Simulation summary

B bound to the Ni vacancy in Ni3Si (trinickel silicide) (space group Pm-3m) was studied in r2SCAN+rVV10 on rescaled r2SCAN geometries (remark: not checked against measurements), where its log10 of the vacancies per host atom needed to trap half of the B (100 °C) equals -24.2, its log10 of the vacancies per host atom needed to trap half of the B (400 °C) equals -14.2 and its log10 of the vacancies per host atom needed to trap half of the B (800 °C) equals -9.6.
Within PBEsol + Boltzmann transport with a constant mean free path, YMgGa (space group P-62m) (r2SCAN lattice parameters and atomic positions) (remark: not checked against measurements) is found to have a transverse orbital magnetoresistance Δρ/ρ (averaged over three axes, with field times mean free path at 100 T nm) of 2.9 %, a transverse orbital magnetoresistance Δρ/ρ (averaged over three axes, with field times mean free path at 1000 T nm) of 120 %, a longitudinal orbital magnetoresistance Δρ/ρ (averaged over three axes, with field times mean free path at 100 T nm) of 0.79 % and a longitudinal orbital magnetoresistance Δρ/ρ (averaged over three axes, with field times mean free path at 1000 T nm) of 13 %.
the gas-phase ion-pair formation e⁻ + InMe(NEtMe) → InMe⁻ + NEtMe⁺ (rearranged) + e⁻ was studied in CCSD(T)//ωB97X-D3(BJ) (remark: not checked against measurements), where its thermochemical threshold energy at 0 K equals 6.16 eV.
An Al–N defect pair (Al_Si–N_O) in low quartz (silica) (charge 0, spin 1, about C1 symmetry, nucleus: O with 2 Si at 1.59 to 1.63 Å, 2.72 Å from the atom with the most spin) was studied in HSE06, where its principal ¹⁷O hyperfine value (smallest in size) equals -1.35 MHz, its principal ¹⁷O hyperfine value (middle in size) equals -1.85 MHz, its principal ¹⁷O hyperfine value (largest in size) equals -4.75 MHz and its core-polarization part of the isotropic ¹⁷O hyperfine coupling equals 0.86 MHz.
Within r2SCAN+rVV10, one CO2 molecule in low-k organosilicate glass (SiCOH) with a 1:1 CH3:Si ratio (Si22C22O33H66 supercell) (saddle point at a single cell's diffusion bottleneck, whose center is 1.25 Å from the closest atom of the guest-free glass, closest contact d(O–H) = 2.51 Å) (remark: the glass is a bond-switching model; the gas only turns or shifts at the saddle; one of the path's saddles is unconfirmed, so the barrier may be too low) is found to have a harmonic wavenumber of the guest with the glass held still (highest mode) of 2410 cm-1, a harmonic wavenumber of the guest with the glass held still (2nd highest mode) of 1360 cm-1, a harmonic wavenumber of the guest with the glass held still (3rd highest mode) of 640 cm-1, a harmonic wavenumber of the guest with the glass held still (4th highest mode) of 620 cm-1, a harmonic wavenumber of the guest with the glass held still (5th highest mode) of 110 cm-1 and a harmonic wavenumber of the guest with the glass held still (6th highest mode) of 100 cm-1.
Within HISS + transition-state theory with a kT/h prefactor, an O vacancy near the interface of Al2O3 on cation-terminated In0.5Ga0.5As(001) (1.0 Å into the amorphous Al2O3 from interface 1, the upper cation-terminated (001) face of In0.5Ga0.5As against Al2O3, total charge +1, reaction: H in the O vacancy → the vacancy + H on a nearby anion) (remark: one path at one site in one model; not checked against measurements) is found to have a log10 of the zero-point-corrected forward rate per second (at 125 °C) of -20.2, a log10 of the zero-point-corrected forward rate per second (at 400 °C) of -6.4, a log10 of the zero-point-corrected reverse rate per second (at 125 °C) of 2.0 and a log10 of the zero-point-corrected reverse rate per second (at 400 °C) of 6.7.
the gas-phase reaction SnH3F → SnH3 + F was studied in r2SCAN-D4//PBE0-D3(BJ), where its bond dissociation enthalpy at 298 K equals 485.3 kJ/mol.
Within B2GP-PLYP-D3(BJ)//ωB97X-D3(BJ), the gas-phase ion-pair formation e⁻ + CHI2 → CI2⁺ + H⁻ + e⁻ (remark: not checked against measurements) is found to have a thermochemical threshold energy at 0 K of 11.35 eV.
Within scalar-relativistic LDA, the O–Te pair (neutral atoms, isolated) (lowest electronic state found, unrestricted calculation) (remark: unlike r2SCAN's) is found to have a net number of unpaired spins (0.45 Å apart) of 0.00 and a net number of unpaired spins (0.5 Å apart) of 0.00.
Within rev-vdW-DF2, substitutional P at the Cu site 1.0 Å below the Al-terminated θ-CuAl2(001) surface (phosphorus relaxes away from the ideal site) (remark: this method missed its lab check on pure metals) is found to have a substitution energy (P taken from gaseous PH3 minus 3/2 H2, Cu returned to solid Cu) of -0.56 eV and a segregation energy (from the like site 3.5 Å deep, negative if this site is favored) of -1.34 eV.
single-layer SnSe with the SnS-type structure (relaxed from an initially polar configuration at a biaxial strain of -4%) was studied in PBEsol with spin-orbit coupling (remark: not checked against measurements; it has no polar well), where its valence band maximum relative to the vacuum above (at 0.70 of the way from Γ to Y) equals -4.226 eV and its conduction band minimum relative to the vacuum above (at Γ) equals -3.330 eV.
Within binary-encounter-Bethe (BEB) theory on Hartree-Fock orbitals with an ωB97M-V threshold, gaseous isoprene (name: 2-methyl-1,3-butadiene) (remark: not checked against measurements) is found to have an electron energy at the peak of the ionization cross section of 74 eV.